MoSi2-type PdZr2 / PBEsol+DMFT / maximum PM-phase persistent d-shell moment 0.022 μ_B / instantaneous d-shell moment (maximum over sites) 0.796 μ_B / mass enhancement factor 1.009
TiZr2HfN2 (space group Amm2) / PBEsol+DMFT / maximum PM-phase persistent d-shell moment 0.084 μ_B / instantaneous d-shell moment (maximum over sites) 1.500 μ_B / mass enhancement factor 1.055
NbPd2Al3 (space group P4/mmm) / PBEsol+DMFT / maximum PM-phase persistent d-shell moment 0.111 μ_B / instantaneous d-shell moment (maximum over sites) 1.715 μ_B / mass enhancement factor 1.049
NbSiBi (space group P4/nmm) / PBEsol+DMFT / maximum PM-phase persistent d-shell moment 0.092 μ_B / instantaneous d-shell moment (maximum over sites) 1.731 μ_B / mass enhancement factor 1.078
Zr2MoMg (space group P4/mmm) / PBEsol+DMFT / maximum PM-phase persistent d-shell moment 0.091 μ_B / instantaneous d-shell moment (maximum over sites) 1.722 μ_B / mass enhancement factor 1.039
PtTiSe4 (space group P-3m1) / PBEsol+DMFT / maximum PM-phase persistent d-shell moment 0.083 μ_B / instantaneous d-shell moment (maximum over sites) 1.466 μ_B / mass enhancement factor 1.093
SnNiAuIn (space group P3m1) / PBEsol+DMFT / maximum PM-phase persistent d-shell moment 0.068 μ_B / instantaneous d-shell moment (maximum over sites) 0.959 μ_B / mass enhancement factor 1.130
RhPt (space group R-3m) / PBEsol+DMFT / maximum PM-phase persistent d-shell moment 0.192 μ_B / instantaneous d-shell moment (maximum over sites) 1.302 μ_B / mass enhancement factor 1.155